Calculated properties

r2SCAN+rVV10 gives a top Zr atom (originally bonded to 6 O) carrying 1 CF3COO (the surface has 1 H on its O atoms) on bare (-111) surface of monoclinic ZrO2 (surface unit cell of 1.33 nm²) a Bader charge of the Zr atom of 2.72 e, a total Bader charge of the ligands of -0.78 e, an outward displacement of the Zr atom of 0.04 Å, a length of the Zr atom's shortest bond to the surface of 2.08 Å and a number of the Zr atom's remaining bonds to the surface of 6.